First-principles data

Within r2SCAN on HSE06 geometries, a pair made of a C substitutional on Si and the Cu interstitial in low quartz (SiO2) (charge +2, spin 1/2, about C1 symmetry, nucleus: O with 2 Si at 1.62 to 1.64 Å, 2.49 Å from the atom with the most spin) is found to have a CQ(¹⁷O) of -4.63 MHz and a net spin within the atom's Voronoi cell of 0.010 electrons.